DFT results

Compound, Case, Method, Remark, Atomic s spin population ρs in the PAW sphere [electrons], p-orbital spin population in the atom's PAW sphere [electrons]
a-InGaZnO4 at a low density of 5.53 g/cm³, "O atom (neighbours Zn at 1.97 Å (which has 4 O), In at 2.02 Å (5 O), In at 2.11 Å (5 O); H at 1.98 Å; 1.98 Å from the defect) with the most spin in its sphere at interstitial H (charge 0; as H on metal; nearest metals In at 2.1 Å, In at 2.7 Å, In at 2.8 Å, Zn at 3.0 Å and In at 3.4 Å)", HSE06 on r²SCAN geometries, a learned potential made the glass; this form is never the stable one in HSE06, 0.009, 0.272